{"compound": "near-interface oxygen vacancy in a-Al2O3/a-InGaZn4O7", "system": "1.4 Å into the amorphous InGaZn4O7 from interface 2, total charge +1, reaction: H in the O vacancy → the vacancy + H on a nearby anion", "method": "r2SCAN", "remark": "one path at one site in one model; the products have a lower arrangement; only H's modes are counted; not checked against measurements", "vibrational zero-point term in the forward activation barrier for ¹H [eV]": -0.060, "zero-point energy correction to the forward activation energy, with deuterium [eV]": -0.043, "zero-point energy correction to the reverse barrier for hydrogen [eV]": -0.195, "ZPE(transition state) − ZPE(final state) for deuterium [eV]": -0.138, "ΔZPE of reaction for H [eV]": 0.135, "zero-point energy correction to the reaction energy, with deuterium [eV]": 0.095}
{"compound": "an O vacancy near the interface of amorphous Al2O3 on ZnO(11-20)", "system": "0.5 Å into the amorphous Al2O3 from interface 1, total charge +1, reaction: H in the O vacancy → the vacancy + H on a nearby anion", "method": "r2SCAN", "remark": "one path at one site in one model; only H's modes are counted; not checked against measurements", "vibrational zero-point term in the forward activation barrier for ¹H [eV]": -0.070, "zero-point energy correction to the forward activation energy, with deuterium [eV]": -0.049, "zero-point energy correction to the reverse barrier for hydrogen [eV]": -0.174, "ZPE(transition state) − ZPE(final state) for deuterium [eV]": -0.123, "ΔZPE of reaction for H [eV]": 0.104, "zero-point energy correction to the reaction energy, with deuterium [eV]": 0.074}
{"compound": "regular O atom near the a-SiO2/a-InGaZnO4 interface (model 2)", "system": "5.7 Å into the amorphous SiO2 from interface 2, total charge +1, reaction: O-H → H on another O, sought towards the channel's middle", "method": "r2SCAN", "remark": "one path at one site in one model; only H's modes are counted, with one too many at the saddle; not checked against measurements", "vibrational zero-point term in the forward activation barrier for ¹H [eV]": -0.074, "zero-point energy correction to the forward activation energy, with deuterium [eV]": -0.053, "zero-point energy correction to the reverse barrier for hydrogen [eV]": -0.075, "ZPE(transition state) − ZPE(final state) for deuterium [eV]": -0.053, "ΔZPE of reaction for H [eV]": 0.001, "zero-point energy correction to the reaction energy, with deuterium [eV]": 0.001}
{"compound": "near-interface oxygen vacancy in a-HfO2/a-InGaZnO4", "system": "1.9 Å into the amorphous HfO2 from interface 1, total charge 0, reaction: the O vacancy + H2 → 2 H on its cations", "method": "r2SCAN", "remark": "one path at one site in one model; only H's modes are counted; not checked against measurements", "vibrational zero-point term in the forward activation barrier for ¹H [eV]": -0.128, "zero-point energy correction to the forward activation energy, with deuterium [eV]": -0.091, "zero-point energy correction to the reverse barrier for hydrogen [eV]": -0.155, "ZPE(transition state) − ZPE(final state) for deuterium [eV]": -0.110, "ΔZPE of reaction for H [eV]": 0.027, "zero-point energy correction to the reaction energy, with deuterium [eV]": 0.019}
{"compound": "V_O near the interface of an amorphous Al2O3 layer on bixbyite In2O3(001)", "system": "2.4 Å into the bixbyite In2O3 from interface 1, total charge +2, reaction: H in the O vacancy + H on a nearby anion → the vacancy + H2", "method": "r2SCAN", "remark": "one path at one site in one model; the reactants have a lower arrangement; only H's modes are counted; not checked against measurements", "vibrational zero-point term in the forward activation barrier for ¹H [eV]": -0.107, "zero-point energy correction to the forward activation energy, with deuterium [eV]": -0.076, "zero-point energy correction to the reverse barrier for hydrogen [eV]": -0.073, "ZPE(transition state) − ZPE(final state) for deuterium [eV]": -0.051, "ΔZPE of reaction for H [eV]": -0.034, "zero-point energy correction to the reaction energy, with deuterium [eV]": -0.024}
{"compound": "threefold-coordinated Si atom bonded to two Ge and one Si close to the interface between a HfO2/SiO2 bilayer and Si0.75Ge0.25(001) epitaxially strained to Si", "system": "0.6 Å into the Si0.75Ge0.25 from interface 4, the lower (001) face of Si0.75Ge0.25 against SiO2, total charge 0, reaction: Si-H + HF → Si-F + H2", "method": "r2SCAN", "remark": "one path at one site in one model; the products have a lower arrangement; only H's modes are counted; not checked against measurements", "vibrational zero-point term in the forward activation barrier for ¹H [eV]": -0.113, "zero-point energy correction to the forward activation energy, with deuterium [eV]": -0.080, "zero-point energy correction to the reverse barrier for hydrogen [eV]": 0.000, "ZPE(transition state) − ZPE(final state) for deuterium [eV]": 0.000, "ΔZPE of reaction for H [eV]": -0.113, "zero-point energy correction to the reaction energy, with deuterium [eV]": -0.080}
{"compound": "regular network O atom close to the interface of amorphous Al2O3 on amorphous In3GaZn2O8", "system": "2.1 Å into the amorphous Al2O3 from interface 2, total charge +1, reaction: O-H → H on another O, sought towards the channel's middle", "method": "r2SCAN", "remark": "one path at one site in one model; only H's modes are counted; not checked against measurements", "vibrational zero-point term in the forward activation barrier for ¹H [eV]": -0.125, "zero-point energy correction to the forward activation energy, with deuterium [eV]": -0.088, "zero-point energy correction to the reverse barrier for hydrogen [eV]": -0.145, "ZPE(transition state) − ZPE(final state) for deuterium [eV]": -0.102, "ΔZPE of reaction for H [eV]": 0.020, "zero-point energy correction to the reaction energy, with deuterium [eV]": 0.014}
{"compound": "Ge dangling bond with three Ge back-bonds in the near-interface region of Ge(001) covered by GeO2", "system": "1.5 Å into the Ge from interface 2, total charge +1, reaction: Ge-H + H on an anion → bare Ge + H2", "method": "r2SCAN", "remark": "one path at one site in one model; the reactants have a lower arrangement; only H's modes are counted; not checked against measurements", "vibrational zero-point term in the forward activation barrier for ¹H [eV]": -0.118, "zero-point energy correction to the forward activation energy, with deuterium [eV]": -0.084, "zero-point energy correction to the reverse barrier for hydrogen [eV]": -0.008, "ZPE(transition state) − ZPE(final state) for deuterium [eV]": -0.005, "ΔZPE of reaction for H [eV]": -0.111, "zero-point energy correction to the reaction energy, with deuterium [eV]": -0.078}
{"compound": "Si dangling bond back-bonded to two N and one O near the Si2N2O/Si(001) interface", "system": "3.4 Å into the amorphous Si2N2O from interface 2, total charge 0, reaction: Si• + H2 → Si-H + H", "method": "r2SCAN", "remark": "one path at one site in one model; the released atom ends up bonded, not free; the products have a lower arrangement; only H's modes are counted; not checked against measurements", "vibrational zero-point term in the forward activation barrier for ¹H [eV]": -0.124, "zero-point energy correction to the forward activation energy, with deuterium [eV]": -0.088, "zero-point energy correction to the reverse barrier for hydrogen [eV]": -0.194, "ZPE(transition state) − ZPE(final state) for deuterium [eV]": -0.137, "ΔZPE of reaction for H [eV]": 0.070, "zero-point energy correction to the reaction energy, with deuterium [eV]": 0.050}
{"compound": "regular network O atom close to the interface of amorphous Al2O3 on amorphous InGaZnO4", "system": "6.4 Å into the amorphous InGaZnO4 from interface 1, total charge +1, reaction: among the atoms of O-H, a step that breaks In-O, Zn-O and O-H and forms Zn-O and O-H", "method": "r2SCAN", "remark": "one path at one site in one model; a more direct path may be much lower; only H's modes are counted, with one too many at the saddle; not checked against measurements", "vibrational zero-point term in the forward activation barrier for ¹H [eV]": -0.057, "zero-point energy correction to the forward activation energy, with deuterium [eV]": -0.040, "zero-point energy correction to the reverse barrier for hydrogen [eV]": -0.055, "ZPE(transition state) − ZPE(final state) for deuterium [eV]": -0.039, "ΔZPE of reaction for H [eV]": -0.002, "zero-point energy correction to the reaction energy, with deuterium [eV]": -0.002}
{"compound": "a Si dangling bond (backed by two Si and one O) near the interface of SiO2 on Si(001)", "system": "1.2 Å into the Si from interface 1, total charge -1, reaction: Si-H → H in one of that atom's back bonds", "method": "r2SCAN", "remark": "one path at one site in one model; a carrier stays in the bands, so the reacting atoms have another charge; only H's modes are counted; the same calculation in HSE06 missed its lab check", "vibrational zero-point term in the forward activation barrier for ¹H [eV]": -0.059, "zero-point energy correction to the forward activation energy, with deuterium [eV]": -0.042, "zero-point energy correction to the reverse barrier for hydrogen [eV]": -0.038, "ZPE(transition state) − ZPE(final state) for deuterium [eV]": -0.027, "ΔZPE of reaction for H [eV]": -0.021, "zero-point energy correction to the reaction energy, with deuterium [eV]": -0.015}
{"compound": "a regular O atom near the interface of amorphous HfO2 on amorphous In3GaZn2O8", "system": "3.4 Å into the amorphous HfO2 from interface 2, total charge +1, reaction: O-H → H on another O, sought towards the channel's middle", "method": "r2SCAN", "remark": "one path at one site in one model; the products have a lower arrangement; only H's modes are counted; not checked against measurements", "vibrational zero-point term in the forward activation barrier for ¹H [eV]": -0.141, "zero-point energy correction to the forward activation energy, with deuterium [eV]": -0.100, "zero-point energy correction to the reverse barrier for hydrogen [eV]": -0.130, "ZPE(transition state) − ZPE(final state) for deuterium [eV]": -0.092, "ΔZPE of reaction for H [eV]": -0.011, "zero-point energy correction to the reaction energy, with deuterium [eV]": -0.008}
{"compound": "regular O atom near the interface of HfO2/SiO2 on Si(001)", "system": "1.3 Å into the amorphous SiO2 from interface 4, the lower (001) face of Si against SiO2, total charge +1, reaction: H in a bond of the channel → H on the interface's O", "method": "r2SCAN", "remark": "one path at one site in one model; only H's modes are counted; not checked against measurements", "vibrational zero-point term in the forward activation barrier for ¹H [eV]": -0.055, "zero-point energy correction to the forward activation energy, with deuterium [eV]": -0.039, "zero-point energy correction to the reverse barrier for hydrogen [eV]": -0.161, "ZPE(transition state) − ZPE(final state) for deuterium [eV]": -0.114, "ΔZPE of reaction for H [eV]": 0.106, "zero-point energy correction to the reaction energy, with deuterium [eV]": 0.075}
{"compound": "an N dangling bond (backed by three Ga) near the interface of Si3N4 on the polar faces of GaN", "system": "0.8 Å into the GaN from interface 2, the N face, (000-1), of GaN against Si3N4, total charge 0, reaction: N-H + H′2 → N-H′ + HH′", "method": "r2SCAN", "remark": "one path at one site in one model; an end point may not be fully relaxed; more than one step, with one saddle converged; the path dips below its start; only H's modes are counted; not checked against measurements", "vibrational zero-point term in the forward activation barrier for ¹H [eV]": -0.152, "zero-point energy correction to the forward activation energy, with deuterium [eV]": -0.107, "zero-point energy correction to the reverse barrier for hydrogen [eV]": -0.152, "ZPE(transition state) − ZPE(final state) for deuterium [eV]": -0.108, "ΔZPE of reaction for H [eV]": 0.000, "zero-point energy correction to the reaction energy, with deuterium [eV]": 0.000}
{"compound": "a regular Ga-O bond near the interface of Al2O3 on Ga-terminated GaAs(001)", "system": "0.6 Å into the amorphous Al2O3 from interface 1, the upper cation-terminated (001) face of GaAs against Al2O3, total charge 0, reaction: Ga-O + H2 → Ga-H + H-O", "method": "r2SCAN", "remark": "one path at one site in one model; only H's modes are counted; not checked against measurements", "vibrational zero-point term in the forward activation barrier for ¹H [eV]": 0.004, "zero-point energy correction to the forward activation energy, with deuterium [eV]": 0.003, "zero-point energy correction to the reverse barrier for hydrogen [eV]": -0.102, "ZPE(transition state) − ZPE(final state) for deuterium [eV]": -0.072, "ΔZPE of reaction for H [eV]": 0.107, "zero-point energy correction to the reaction energy, with deuterium [eV]": 0.075}
{"compound": "an N dangling bond (backed by three Ga) near the interface of HfO2 on GaN(0001)", "system": "1.1 Å into the GaN from interface 2, the N face, (000-1), of GaN against HfO2, total charge +1, reaction: among the atoms of N-H + H on an anion, a step that breaks N-H, Hf-O, O-H and Hf-H and forms N-Hf, N-H, O-Hf, O-H and Hf-O", "method": "r2SCAN", "remark": "one path at one site in one model; a more direct path may be much lower; the end was held apart, and is no minimum; may include a change elsewhere in the stack; the H2 is bound to the site; a doubtful saddle; no saddle lies above both ends; more than one step, with one saddle converged; the path dips below its start; the end differs between HSE06 and r2SCAN; only H's modes are counted; not checked against measurements", "vibrational zero-point term in the forward activation barrier for ¹H [eV]": -0.238, "zero-point energy correction to the forward activation energy, with deuterium [eV]": -0.168, "zero-point energy correction to the reverse barrier for hydrogen [eV]": 0.000, "ZPE(transition state) − ZPE(final state) for deuterium [eV]": 0.000, "ΔZPE of reaction for H [eV]": -0.238, "zero-point energy correction to the reaction energy, with deuterium [eV]": -0.168}
{"compound": "C dangling bond (backed by three Si, a C adatom over a second-layer C) near the interface of nitrided SiO2 on the polar faces of 4H-SiC", "system": "0.5 Å into the amorphous SiO2 from interface 1, the Si face, (0001), of 4H-SiC against nitrided SiO2, total charge 0, reaction: C• + H2 → C-H + H", "method": "r2SCAN", "remark": "one path at one site in one model; only H's modes are counted; the same calculation in HSE06 missed its lab check", "vibrational zero-point term in the forward activation barrier for ¹H [eV]": -0.063, "zero-point energy correction to the forward activation energy, with deuterium [eV]": -0.045, "zero-point energy correction to the reverse barrier for hydrogen [eV]": -0.057, "ZPE(transition state) − ZPE(final state) for deuterium [eV]": -0.040, "ΔZPE of reaction for H [eV]": -0.006, "zero-point energy correction to the reaction energy, with deuterium [eV]": -0.004}
{"compound": "regular network O atom close to the interface of amorphous HfO2 on amorphous In2O3", "system": "3.2 Å into the amorphous HfO2 from interface 1, total charge +1, reaction: O-H → H on another O, sought towards the channel's middle", "method": "r2SCAN", "remark": "one path at one site in one model; only H's modes are counted; not checked against measurements", "vibrational zero-point term in the forward activation barrier for ¹H [eV]": -0.144, "zero-point energy correction to the forward activation energy, with deuterium [eV]": -0.102, "zero-point energy correction to the reverse barrier for hydrogen [eV]": -0.128, "ZPE(transition state) − ZPE(final state) for deuterium [eV]": -0.091, "ΔZPE of reaction for H [eV]": -0.016, "zero-point energy correction to the reaction energy, with deuterium [eV]": -0.011}
{"compound": "a Si dangling bond (backed by two Si and one Ge) near the interface of SiO2 on Si0.5Ge0.5(001) strained to Si", "system": "0.8 Å into the Si0.5Ge0.5 from interface 2, total charge 0, reaction: Si• + HF → Si-F + H", "method": "r2SCAN", "remark": "one path at one site in one model; the released atom ends up bonded, not free; only H's modes are counted; not checked against measurements", "vibrational zero-point term in the forward activation barrier for ¹H [eV]": -0.175, "zero-point energy correction to the forward activation energy, with deuterium [eV]": -0.124, "zero-point energy correction to the reverse barrier for hydrogen [eV]": -0.094, "ZPE(transition state) − ZPE(final state) for deuterium [eV]": -0.067, "ΔZPE of reaction for H [eV]": -0.081, "zero-point energy correction to the reaction energy, with deuterium [eV]": -0.057}
{"compound": "O vacancy in the near-interface region of SiO2 on strained Si0.75Ge0.25(001) (matched to Si)", "system": "0.9 Å into the Si0.75Ge0.25 from interface 1, total charge +1, reaction: Si-H-Si → Si-Si + H on a nearby anion", "method": "r2SCAN", "remark": "one path at one site in one model; only H's modes are counted; not checked against measurements", "vibrational zero-point term in the forward activation barrier for ¹H [eV]": -0.052, "zero-point energy correction to the forward activation energy, with deuterium [eV]": -0.037, "zero-point energy correction to the reverse barrier for hydrogen [eV]": -0.189, "ZPE(transition state) − ZPE(final state) for deuterium [eV]": -0.133, "ΔZPE of reaction for H [eV]": 0.136, "zero-point energy correction to the reaction energy, with deuterium [eV]": 0.096}
{"compound": "Si dangling bond back-bonded to two N and one O near the Si4O5N2/Si(001) interface", "system": "1.9 Å into the amorphous Si4O5N2 from interface 1, total charge 0, reaction: Si-H + NH3 → Si-NH2 + H2", "method": "r2SCAN", "remark": "one path at one site in one model; a route with other bond changes is lower; an end point may not be fully relaxed; more than one step, with one saddle converged; the path dips below its start; only H's modes are counted; not checked against measurements", "vibrational zero-point term in the forward activation barrier for ¹H [eV]": -0.178, "zero-point energy correction to the forward activation energy, with deuterium [eV]": -0.126, "zero-point energy correction to the reverse barrier for hydrogen [eV]": 0.065, "ZPE(transition state) − ZPE(final state) for deuterium [eV]": 0.046, "ΔZPE of reaction for H [eV]": -0.243, "zero-point energy correction to the reaction energy, with deuterium [eV]": -0.172}
{"compound": "an O vacancy near the interface of amorphous HfO2 on amorphous InGaZn4O7", "system": "0.6 Å into the amorphous InGaZn4O7 from interface 1, total charge 0, reaction: the O vacancy + H2 → 2 H on its cations", "method": "r2SCAN", "remark": "one path at one site in one model; the H2 is bound to the site; the reactants have a lower arrangement; the products have a lower arrangement; only H's modes are counted, with one too many at the saddle; not checked against measurements", "vibrational zero-point term in the forward activation barrier for ¹H [eV]": -0.079, "zero-point energy correction to the forward activation energy, with deuterium [eV]": -0.056, "zero-point energy correction to the reverse barrier for hydrogen [eV]": -0.054, "ZPE(transition state) − ZPE(final state) for deuterium [eV]": -0.038, "ΔZPE of reaction for H [eV]": -0.025, "zero-point energy correction to the reaction energy, with deuterium [eV]": -0.018}
{"compound": "regular network O atom close to the interface of amorphous Al2O3 on amorphous InGa3Zn2O8", "system": "1.9 Å into the amorphous Al2O3 from interface 1, total charge +1, reaction: O-H → H on another O, sought towards the channel's middle", "method": "r2SCAN", "remark": "one path at one site in one model; may include a change elsewhere in the stack; only H's modes are counted; not checked against measurements", "vibrational zero-point term in the forward activation barrier for ¹H [eV]": -0.121, "zero-point energy correction to the forward activation energy, with deuterium [eV]": -0.085, "zero-point energy correction to the reverse barrier for hydrogen [eV]": -0.111, "ZPE(transition state) − ZPE(final state) for deuterium [eV]": -0.079, "ΔZPE of reaction for H [eV]": -0.009, "zero-point energy correction to the reaction energy, with deuterium [eV]": -0.007}
{"compound": "an N vacancy near the interface of Si3N4 on the polar faces of Al0.25Ga0.75N", "system": "1.5 Å into the amorphous Si3N4 from interface 1, the metal face, (0001), of Al0.25Ga0.75N against Si3N4, total charge +2, reaction: H in the N vacancy → the vacancy + H on a nearby anion", "method": "r2SCAN", "remark": "one path at one site in one model; only H's modes are counted; not checked against measurements", "vibrational zero-point term in the forward activation barrier for ¹H [eV]": -0.091, "zero-point energy correction to the forward activation energy, with deuterium [eV]": -0.065, "zero-point energy correction to the reverse barrier for hydrogen [eV]": -0.189, "ZPE(transition state) − ZPE(final state) for deuterium [eV]": -0.134, "ΔZPE of reaction for H [eV]": 0.098, "zero-point energy correction to the reaction energy, with deuterium [eV]": 0.069}